Simulation summary

trigonal CdSe₂Te₄Zn₅ in P3m1 by DFT-PBEsol => K_0 52 GPa
γ-CuTi, -2.4% biaxial strain parallel to (100) by GAM (remark: without LO-TO splitting) => highest Γ-point phonon frequency 321 cm-1
SiGe3O8 in P-4, +1.2% biaxial strain in the (001) plane by DFT-r2SCAN => V/N 15.8 Å³/atom
orthorhombic AlCo₂NiPtSi in I2₁2₁2₁ by DFT-PBEsol (remark: without LO-TO splitting) => highest Γ-point phonon frequency 436 cm-1
tetragonal Cu₂Sc₃Zn in P4/mmm, ε_[110] = -1%, uniaxial by DFT-r2SCAN => V/N 17.4 Å³/atom
tetragonal Ge₂LaNi₂ in I4/mmm by SevenNet-0 (machine-learned potential) => V/N 17.6 Å³/atom
tetragonal BaFSe₂Y in P4/mmm by AM05 => m_e* 0.31 m_0
hexagonal SiSn in P6₃mc by DFT-r2SCAN (remark: without LO-TO splitting) => highest Γ-point phonon frequency 351 cm-1
monoclinic AsGa₄In₂P₃Sb₂ in C2 by PET-OMat-S+D3(BJ) (machine-learned potential) => Debye temperature from elastic constants 265.9 K
Ba2SrAs2 in P-3m1 by SOGGA => formation energy from the elements -1.02 eV/atom
trigonal F₃FrK₂ in P3̄m1 by PBEsol+SOC (remark: doubtful) => direction-averaged hole mass m_h (harmonic mean) 4.878 m_0
orthorhombic BaCuO₂ in Cmcm by DFT-PBEsol => density of states N(E) averaged over approximately E_F ± 0.2 eV 0.170 states/eV per atom